XeF2 adsorption on the bare alpha-quartz SiO2(0001) slab capped by siloxane bridges, coverage 0.70 per nm², intact
functional: ωB97M-V//r²SCAN+rVV10
remark: not checked against measurements
Ead (negative values indicate attraction to the surface): -0.35 eV